{"compound": "HfTi₇Si₇Ge", "space_group": "Pm", "method": "r2SCAN", "a [Å]": 6.588, "b [Å]": 3.662, "unit-cell parameter c [Å]": 10.08, "crystal density [g cm⁻³]": 5.345, "average nearest-neighbor distance ⟨dNN⟩ [Å]": 2.498, "angle between the a and c axes of the conventional cell [°]": 90.31}
{"compound": "FeCoNi₂B₂", "space_group": "Fmm2", "method": "PBEsol", "a [Å]": 4.160, "b [Å]": 7.038, "unit-cell parameter c [Å]": 6.972, "crystal density [g cm⁻³]": 8.258, "average nearest-neighbor distance ⟨dNN⟩ [Å]": 2.105}
{"compound": "SnCdTe2", "space_group": "P4/mmm", "method": "PBEsol", "a [Å]": 4.337, "unit-cell parameter c [Å]": 6.143, "crystal density [g cm⁻³]": 6.988, "average nearest-neighbor distance ⟨dNN⟩ [Å]": 3.067}
{"compound": "Ge4SSe2Te", "space_group": "Pm", "system": "Pm order with 44% unlike pairs", "method": "r²SCAN+rVV10", "a [Å]": 4.561, "b [Å]": 3.847, "unit-cell parameter c [Å]": 11.05, "crystal density [g cm⁻³]": 5.210, "average nearest-neighbor distance ⟨dNN⟩ [Å]": 2.525}
{"compound": "Ga₈P₇As", "space_group": "F4̄3m", "method": "PBE", "a [Å]": 11.06, "crystal density [g cm⁻³]": 4.167, "average nearest-neighbor distance ⟨dNN⟩ [Å]": 2.388}
{"compound": "rock-salt ZrN", "system": "at a pressure of 4 GPa", "method": "PBEsol", "a [Å]": 4.522, "crystal density [g cm⁻³]": 7.557, "average nearest-neighbor distance ⟨dNN⟩ [Å]": 2.261, "shortest Zr–X distance (X in the first shell) [Å]": 2.261, "maximum distance from Zr to its first-shell neighbors [Å]": 2.261, "(V − V0)/V0 [%]": -1.426, "experiment": "ZrN (cubic, Fm-3m) at ambient pressure: density = 7.3 g/cm³ (293 K); ZrN (rock salt, Fm-3m) at ambient pressure: a = 4.61 Å"}
{"compound": "In₅GaP₆", "space_group": "P4̄m2", "method": "PBEsol", "a [Å]": 4.099, "unit-cell parameter c [Å]": 17.43, "crystal density [g cm⁻³]": 4.704, "average nearest-neighbor distance ⟨dNN⟩ [Å]": 2.502, "shortest Ga–X distance (X in the first shell) [Å]": 2.409, "maximum distance from Ga to its first-shell neighbors [Å]": 2.409}
{"compound": "Zr₂Mo₂C₃Si", "space_group": "P6₃mc", "system": "ε_[11̄00] = +0.75%, uniaxial", "method": "r2SCAN", "a [Å]": 3.222, "unit-cell parameter c [Å]": 23.09, "crystal density [g cm⁻³]": 7.046, "average nearest-neighbor distance ⟨dNN⟩ [Å]": 2.262, "shortest Mo–X distance (X in the first shell) [Å]": 2.163, "maximum distance from Mo to its first-shell neighbors [Å]": 2.243}
{"compound": "In2NiSn", "space_group": "P3m1", "system": "at 2 GPa", "method": "PBE", "a [Å]": 3.343, "unit-cell parameter c [Å]": 9.074, "crystal density [g cm⁻³]": 7.697, "average nearest-neighbor distance ⟨dNN⟩ [Å]": 2.798, "shortest In–X distance (X in the first shell) [Å]": 2.662, "maximum distance from In to its first-shell neighbors [Å]": 3.393}
{"compound": "Ti₂GaAl", "space_group": "Pmmm", "system": "-2% (001) biaxial strain", "method": "PBE", "a [Å]": 2.768, "b [Å]": 3.949, "unit-cell parameter c [Å]": 5.732, "crystal density [g cm⁻³]": 5.100, "average nearest-neighbor distance ⟨dNN⟩ [Å]": 2.768, "shortest Ga–X distance (X in the first shell) [Å]": 2.768}
{"compound": "HFeSe₂", "space_group": "Pnnm", "system": "+2.4% (001) biaxial strain", "method": "PBEsol", "a [Å]": 5.326, "b [Å]": 5.935, "unit-cell parameter c [Å]": 3.556, "crystal density [g cm⁻³]": 6.346, "average nearest-neighbor distance ⟨dNN⟩ [Å]": 1.883, "shortest Se–X distance (X in the first shell) [Å]": 1.719}
{"compound": "KLiTa₂O₆", "space_group": "Pmm2", "method": "PBE", "a [Å]": 4.004, "b [Å]": 8.002, "unit-cell parameter c [Å]": 4.041, "crystal density [g cm⁻³]": 6.464, "average nearest-neighbor distance ⟨dNN⟩ [Å]": 2.033}
{"compound": "Fe2Cr3CoO8", "space_group": "Cm", "method": "PBE+U", "a [Å]": 10.33, "b [Å]": 6.061, "unit-cell parameter c [Å]": 6.038, "angle between the a and c axes of the conventional cell [°]": 125.5}
{"compound": "PbGe", "space_group": "F4̄3m", "system": "at a pressure of 4 GPa", "method": "LDA", "a [Å]": 6.106, "crystal density [g cm⁻³]": 8.163, "average nearest-neighbor distance ⟨dNN⟩ [Å]": 2.644, "average of the 4 shortest interatomic distances from the Pb site [Å]": 2.644}
{"compound": "HgZn3S4", "space_group": "P3m1", "method": "PBE", "a [Å]": 3.928, "unit-cell parameter c [Å]": 13.03, "crystal density [g cm⁻³]": 5.009, "average nearest-neighbor distance ⟨dNN⟩ [Å]": 2.382}
{"compound": "trirutile Ta₂VO₆", "system": "FM", "method": "PBEsol", "a [Å]": 4.765, "unit-cell parameter c [Å]": 8.981, "crystal density [g cm⁻³]": 8.287, "average nearest-neighbor distance ⟨dNN⟩ [Å]": 1.998, "experiment": "Ta2VO6 (trirutile, P42/mnm): a = 4.758, c = 9.159 Å"}